LAK on r2SCAN geometries predicts that an In atom (neighbours O at 2.01, 2.05, 2.10, 2.14 and 2.49 Å; nearest metal Zn at 2.91 Å; 2.79 Å from the defect) at interstitial H (charge 0; as H on metal; nearest metals In at 2.3 Å, In at 2.5 Å, In at 2.6 Å, Ga at 2.7 Å and In at 2.8 Å) in InGaZnO$_4$ in a low-density amorphous state at 4.75 g/cm³ (remark: a learned potential made the glass; the structure isn't a minimum in HSE06; the isotropic part lacks core polarization; this form is never the stable one in HSE06) has a ¹¹⁵In Fermi contact hyperfine coupling of -59.9 MHz, a principal value of A(¹¹⁵In) with the smallest magnitude of -58.2 MHz, a ¹¹⁵In hyperfine coupling tensor principal component (intermediate in magnitude) of -59.9 MHz and a ¹¹⁵In hyperfine coupling tensor principal component (largest in magnitude) of -61.5 MHz.

optB88-vdW//rev-vdW-DF2 predicts that *CHCHCHCHCO → *CCHCHCHCO + *H over Rh(111) (remark: not checked against measurements) has an energy of reaction with all species adsorbed separately of 0.09 eV.

one-shot HSE06 on r2SCAN+rVV10 orbitals and geometries gives an unsupported (001) nanosheet comprising 6 cationic layers of orthorhombic Pca21-HfO$_2$ (polar axis c, with 2 × (O added as a peroxide) on each face per 26 Å² cell, faces named by its polarization as cut) (remark: not checked against measurements; the film left that phase as it relaxed, and what it became depends on the search; rough, as the bare film leaves this phase) a reaction energy per O added to the bare film as a peroxide from O$_2$ (negative if favourable) of 0.499 eV.

r2SCAN+rVV10 gives NH on an a-SiO$_2$ surface with an OH density of 4.1 nm⁻² (coverage 0.69 per nm², intact) (remark: this method missed its lab check; one small patch, and a learned potential made the glass; the surface is metastable, as it has a lower form; at best metastable, as a reacted form is lower in r2SCAN+rVV10) an E$_{slab}$+ads − E$_{slab}$ − E$_{ads}$,free of -0.38 eV.

detailed balance with unit sticking on rev-vdW-DF2 gives Hdmpd adsorbed on Ru(10-11) (Hdmpd: 2,4-dimethyl-1,3-pentadiene) (remark: this method missed its lab check on binding energies) a log10 of the desorption rate constant in s⁻¹ at 200 °C of -10.3, a log10 of the desorption rate constant in s⁻¹ at 300 °C of -5.1 and a log10 of the desorption rate constant in s⁻¹ at 400 °C of -1.5.

transition-state theory on optB88-vdW//r2SCAN+rVV10 gives bis(acetylacetonato)dioxomolybdenum adsorbed on a full inhibitor layer of aniline (bound by aniline → C6H6N* + ½ H2; 2.6 per nm²), less one molecule per cell, on Mo (110), bare (1.54 nm² cell, gas at 10 Pa) (remark: not checked against measurements; with estimated vibrations) a lg θ$_{eq}$ for molecular adsorption at 250 °C, with no reactions considered of 0.0.

HSE06 ΔSCF predicts that an O atom (bonded to 2 Si at 1.65 to 1.66 Å with an angle of 137°; 2.4 Å from the defect's centre; 0.1 Å into the Si from the Si/SiO2 interface at the channel's upper face) at a Si dangling bond (backed by two Si and one O) with added Br (charge 0; 0.2 Å into the Si from the Si/SiO2 interface at the channel's upper face) in a stack of HfO$_2$ on SiO$_2$/Si(001) (remark: atoms' shifts narrowly missed their lab check; one small model of the interface; includes this model's interface dipole) has a shift in the oxygen 1s binding energy from its average in the interior of the amorphous SiO$_2$ on the channel's upper face in the structure without the defect of -0.84 eV.

r2SCAN ΔSCF gives a Zn atom (neighbours O at 1.90, 1.91 and 1.95 Å; H at 1.69 Å; nearest metal Zn at 2.96 Å; 1.69 Å from the defect) at an O vacancy holding one H (charge +1; as H on metal; the missing O was bonded to 2 In and 2 Zn; nearest metals Zn at 1.9 Å, In at 2.0 Å, In at 2.2 Å, Zn at 2.4 Å and Zn at 3.0 Å) in amorphous In-Ga-Zn oxide (In:Ga:Zn = 5:1:6) (remark: not checked against measurements; a learned potential made the glass; without the cell's charged background, about 0.2 eV higher per unit of positive charge) a Zn 2p core-level shift (CLS) from the mean Zn binding energy in the pristine film of 0.39 eV.

RPBE//rev-vdW-DF2 gives cleavage of hydrogen from surface-bound C$_2$H$_6$, with C$_2$H$_5$ and H both staying adsorbed, on θ-CuAl$_2$(001) terminated by aluminum (remark: not checked against measurements) an energy of reaction with all species adsorbed separately of 0.42 eV.

RPBE//r2SCAN+rVV10 predicts that the reaction H2Se(g) → SeH* + H* (dissociative adsorption) at the two atoms of one dimer (bare Si and bare Si) on clean (001) surface of silicon with 2×1 periodicity (2.36 nm² cell) (remark: not checked against measurements) has a reaction energy relative to the separated reactants of -2.11 eV.

r2SCAN+rVV10 predicts that the reaction O-H* + SiMe3(NEt2) → O-SiMe3* + HNEt2 (first ligand exchange) on (0001)-oriented α-Al$_2$O$_3$ with a hydroxylated surface, 15.3 bridge-bonded OH per nm² (1.37 nm² cell) has a formed Si-O bond length in the final state (FS) of 1.67 Å.

TASK gives a regular Si-Si bond with added H near the SiO$_2$/Si(001) interface (model 3) (1.6 Å into the Si from interface 1) (remark: one site in one model; one charge is only metastable; the passivant doesn't stay bonded at the defect; the defect moves or rebonds away from this site; the same calculation in HSE06 missed its lab check) a defect level (+1/0) above E$_V$ of silicon of -0.06 eV.

HSE06 on r2SCAN geometries gives Sb interstitial in hydrogenated amorphous silicon carbonitride (a-SiCN:H, 39 at.% H) (charge +1, Fermi level at mid-gap, mean over cells' lowest sites) (remark: not checked against measurements; the glass is a bond-switching model; the glass settled further in some cells) an insertion energy relative to an isolated Sb atom of -0.22 eV.

r²SCAN predicts that zinc blende AlN with Hf on 18.8% of the cation sites and compensating vacancies on 6.25% of the cation sites (stress-free, one quasi-random Al36Hf9N48 cell) (remark: not checked against measurements) has a total energy difference with respect to the wurtzite phase of 94.1 meV per formula unit.

r²SCAN gives slip by 1/3[1-100] on (0001) in BeO (P63mc) (in the glide set, under 2% compressive biaxial strain in the plane) (remark: not checked against measurements) an unstable stacking-fault energy, relaxed only along the normal of 2008 mJ/m², a fractional slip displacement at the energy maximum, relaxed only along the plane normal of 0.5, a peak restoring shear stress from the GSFE curve, normal-only relaxation of 41.84 GPa and a GSFE at full slip (normal relaxation only) of 54.6 mJ/m².

ωB97M-V//ωB97X-D3(BJ) predicts that the gas-phase dissociation GaF3(thf)⁻ (in loosely held pieces) → GaF3⁻ + THF (thf: tetrahydrofuran) (remark: not checked against measurements) has a reaction energy for dissociation at 0 K of 0.39 eV.